According to PBEsol, randomly placed interstitial H atoms in Al2Cu [I4/mcm] (6.2 per 100 lattice sites) has a typical distance from H to the nearest H of 4.18 Å, a typical distance from H to the nearest Cu of 3.18 Å, a typical distance from H to the nearest Al of 1.67 Å, a typical distance from Cu to the nearest Cu of 2.45 Å, a typical distance from Cu to the nearest Al of 2.50 Å and a typical distance from Al to the nearest Al of 2.72 Å.

According to transition-state theory on r²SCAN+rVV10, the reaction SiH3CH3(g) → SiH2CH3* + H* (dissociative adsorption) at neighbouring atoms of two dimers in one row (bare Si and bare Si) on otherwise hydrogen-covered silicon (001)-(2×1) surface (2.36 nm² cell) (remark: this method missed its lab check on barriers) has a log10 of the rate of crossing the barrier in s⁻¹ (from the gas at 1 Torr, per free site, 400 °C) of 3.2, a log10 of the rate of crossing the barrier in s⁻¹ (from the gas at 1 Torr, per free site, 600 °C) of 3.0, a log10 of the rate of crossing the barrier in s⁻¹ (from the gas at 1 Torr, per free site, 800 °C) of 2.9, a log10 of the rate of crossing the barrier in s⁻¹ (from the gas at 1 Torr, per free site, 1000 °C) of 2.9, a log10 of the rate constant of crossing the barrier in s⁻¹ (from the adsorbed state, 400 °C) of 11.7 and a log10 of the rate constant of crossing the barrier in s⁻¹ (from the adsorbed state, 600 °C) of 11.8.

At the rev-vdW-DF2//r²SCAN+rVV10 level, the reaction N (adatom) + As (top layer) → N (top layer) + As (adatom) (an adatom's exchange into the top layer) on clean Si(001)-(2×1) with a top layer of As (2.36 nm² cell) (remark: not checked against measurements) shows a reaction energy of -1.10 eV.

According to CCSD(T)//ωB97X-D3(BJ), the dissociation of an isolated WSCl molecule into WS and Cl⁻ upon capture of a free electron (remark: not checked against measurements; a ground state's spin is unsure) has a thermochemical threshold energy at 0 K of 1.05 eV.

At the HSE06 level, a nearest-neighbor V_O–S_O pair in alpha-quartz SiO2 [P3221] (net spin 1 μB at charge -1 and 0 μB at charge -2, in a metastable form at charge -2) (remark: the same atoms are lower as another defect; one charge would lose its carrier to a band; such values missed their lab check) shows an emission width at 0 K (hole capture at charge -2) of 0.67 eV.

According to r²SCAN+rVV10, SiHCl3 on amorphous InGaZnO4 with 6.9 OH/nm² (coverage 0.86 per nm², intact) (remark: one small patch, and a learned potential made the glass; the surface is metastable, as it has a lower form; at best metastable, as a reacted form is lower in r2SCAN+rVV10; a bond of the surface opens) has a shortest bond from adsorbate H to surface Zn of 1.72 Å, a shortest bond from adsorbate Si to surface O of 1.61 Å, a shortest hydrogen bond (O-H···Cl, from the surface's H to the acceptor) of 2.37 Å, a largest change in Si-H bond length on adsorption of 0.167 Å and a largest change in Si-Cl bond length on adsorption of 0.118 Å.

At the rev-vdW-DF2//r²SCAN+rVV10 level, the reaction HfCl4 → HfCl3* + Cl* (dissociative adsorption) on O(2×1)/W(110) (θ = 0.50 ML, threefold hollow) (1.13 nm² cell) (remark: r2SCAN+rVV10 missed its lab check on barriers) shows an activation barrier (from the adsorbed state) of 0.03 eV, a transition-state energy (relative to the separated reactants) of -1.73 eV, a reverse barrier of 0.15 eV and an overall barrier (largest rise from any state to a later one) of 0.03 eV.

According to r²SCAN-D4//ωB97X-D3(BJ), the electron-induced breakup of a free MoO2HCl molecule into structurally rearranged Mo(O)HCl⁺, a neutral oxygen atom and 2 outgoing electrons (remark: not checked against measurements) has a thermochemical threshold energy at 0 K of 15.09 eV.

At the optB88-vdW//rev-vdW-DF2 level, the Mo(PF3)2/Mo(110) adsorption system (remark: the same calculation in rev-vdW-DF2 missed its lab check; some starts fell apart, so it may be short-lived) shows a formation energy (against Mo(s), HF(g), PH3(g) and H2(g)) of -5.74 eV.

At the r2SCAN level, O vacancy with added H near the amorphous SiO2/amorphous InGaZnO4 interface (1.6 Å into the amorphous SiO2 from interface 1) (remark: one site in one model; the passivant doesn't stay bonded at the defect; an unsure charge correction; not checked against measurements) shows a passivation reaction energy (negative if exothermic) exchanging atoms with H2 molecules (Fermi level at mid-gap of amorphous InGaZnO4) of -0.73 eV.

At the r2SCAN level, a nearest-neighbor O_i–H_i pair in 4H-SiC (4H polytype, charge +1, Cs symmetry, local vibrational mode: the 5th highest of 7) (remark: may lie within the host's longitudinal optical band) shows a share of the mode's kinetic energy (on a C 1.09 Å from the defect's H) of 0.51, a share of the mode's kinetic energy (on the defect's H) of 0.16, a share of the mode's kinetic energy (on a nearby Si, the higher in share of 2 such) of 0.10 and a share of the mode's kinetic energy (on a nearby Si, the lower in share of 2 such) of 0.10.

According to HSE06-D3//r²SCAN+rVV10, C2F6 adsorbate on a hydroxylated α-Al2O3(0001) surface with a bridging OH coverage of 15.3 per nm² (coverage 0.73 per nm², intact) (remark: not checked against measurements) has an adsorption energy (negative if bound) of -0.23 eV.

According to transition-state theory on rev-vdW-DF2//r²SCAN+rVV10, (cyclopentadienyl)tris(dimethylamido)hafnium adsorbed on a full inhibitor layer of butanethiol (bound by BuSH → C4H9S* + ½ H2; 6.1 per nm²), less one molecule per cell, on bare Cu(111) surface (1.48 nm² cell, gas at 10 Pa) (remark: not checked against measurements; with estimated vibrations) has a log10 of the equilibrium fractional coverage by the intact molecule, ignoring reactions (250 °C) of -10.0.

At the r2SCAN level, Si-doped o-HfO2 (Pca2₁) at 6.25% of the cation sites, with the dopants layered in successive adjacent cation planes perpendicular to b (stress-free, Hf30Si2O64 cell) (remark: the polar phase is strongly distorted; linear only in small fields) shows a mean static permittivity (at fixed strain) of 26.5, a static permittivity along the long axis a (at fixed strain) of 18.6, a static permittivity along b (at fixed strain) of 29.0 and a static permittivity along the polar axis c (at fixed strain) of 31.8.

At the rev-vdW-DF2 level, Ag grown pseudomorphically on Ir(111) (remark: the same calculation in r2SCAN+rVV10 missed its lab check on wetting) shows an energy per atom to add monolayer 1 from the unstrained bulk metal (negative if it wets) of -0.23 eV, an energy per atom to add monolayer 2 from the unstrained bulk metal of 0.03 eV, an energy per atom to add monolayer 3 from the unstrained bulk metal of 0.08 eV, a change in surface energy from the first monolayer, against the bulk metal of -0.56 J/m², a binding energy per atom of the first monolayer against free atoms (positive if bound) of 2.99 eV and an energy per atom to bury the first monolayer under the substrate's top layer of 0.91 eV.

According to r²SCAN+rVV10//rev-vdW-DF2, Ni31Si12 [P321] has a harmonic enthalpy of formation at 298 K of -0.473 eV/atom.

At the HSE06 level, a nearest-neighbor H_i–F_O pair in monoclinic HfO2 (in its lowest form at each charge) (remark: the pair may not be bound; not checked against measurements) shows a transition level above the valence band top at a hydrostatic volume change of -1.5% (+2/0) of 3.783 eV, a transition level above the valence band top at a hydrostatic volume change of +1.5% (+2/0) of 3.781 eV, a transition level above the valence band top at +2% biaxial strain in the (001) plane (+2/0) of 3.761 eV, a transition level above the valence band top at -1% strain under uniaxial stress along [100] (+2/0) of 3.809 eV and a transition level above the valence band top at +1% strain under uniaxial stress along [100] (+2/0) of 3.739 eV.

At the ωB97M-V/C-PCM//B3LYP-D4 level, silicon–carbon bond cleavage by HF under aqueous conditions for SiC or SiCO modeled as the cluster Si(OH)3-C(SiH3)3 (3 further explicit waters, etchant at 1 mol/L, associative path) (remark: this method missed its lab check; rough, as its top isn't a saddle) shows a Gibbs energy barrier at 25 °C (largest rise from the reactants or any minimum reached first) of 123.0 kJ/mol and a log10 of the Eyring rate per bond in s⁻¹ (25 °C, 1 mol/L of etchant) of -8.8.

At the scalar-relativistic MP2 level, a pair of neutral Ru and Sn atoms in vacuum (lowest electronic state found, spin-unrestricted) (remark: unlike r2SCAN's) shows a net number of unpaired spins (1 Å apart) of 0.00, a net number of unpaired spins (1.1 Å apart) of 0.00, a net number of unpaired spins (1.2 Å apart) of 0.00, a net number of unpaired spins (1.5 Å apart) of 2 and a net number of unpaired spins (1.8 Å apart) of 0.00.

According to ωB97M-V//ωB97X-D3(BJ), the gas-phase ion-pair formation e⁻ + PO(OMe) → PO⁻ + OCH3⁺ (rearranged) + e⁻ (remark: not checked against measurements) has a thermochemical threshold energy at 0 K of 10.45 eV.

According to DD-r²SCAN, a Zn_Al center in wurtzite AlN [P63mc] (in its lowest form at each charge) (remark: not checked against measurements) has a transition level above valence band (0/-1) of 1.40 eV, a pressure coefficient of the transition level's height above the valence band (0/-1) of -1 meV/GPa and a pressure coefficient of the transition level's depth below the conduction band (0/-1) of 45 meV/GPa. As measured, AlN (wurtzite, P63mc) has a defect level above the valence band of 740 meV (film, for Zn, acceptor, photoluminescence).

According to LDA, polar orthorhombic (Pca21) HfO2 with Al on 6.25% of the cation sites and compensating vacancies on 1.56% of the O sites ((111) film at 0% biaxial strain, one quasi-random Hf30Al2O63 cell, single domain, axis 1 the long one and 3 along the polarization as counted from fluorite) (remark: not checked against measurements) has an elastic constant C44 of 76 GPa, an elastic constant C55 of 74 GPa and an elastic constant C66 of 114 GPa.

At the HSE06 level, a N_Si center in beta-Si3N4 [P63/m] (charge -2, spin 1/2, about C1 symmetry, nucleus: Si with 4 N at 1.72 to 1.77 Å, 2.8 Å from the atom with the most spin) (remark: the isotropic part lacks core polarization) shows a principal ²⁹Si hyperfine value (smallest in size) of -5.13 MHz, a principal ²⁹Si hyperfine value (middle in size) of -6.13 MHz and a principal ²⁹Si hyperfine value (largest in size) of -13.1 MHz.

According to HSE06 on r²SCAN geometries, an In atom (bonded to 5 O and 1 H; to 6 O without the defect; 2.08 Å from the defect) at an O vacancy holding one H (charge -1; as H on metal; the missing O was bonded to 1 In and 3 Ga; nearest metals Ga at 1.5 Å, Ga at 2.1 Å, Ga at 2.1 Å, In at 2.3 Å and In at 3.5 Å) in amorphous In-Ga-O with In:Ga = 1:5 (remark: such values missed their lab check, which had only other elements; a learned potential made the glass; metals trap two of the electrons, and in HSE06 such forms are almost never as stable as charge +1) has a quadrupole coupling C_Q of ¹¹⁵In of 208 MHz.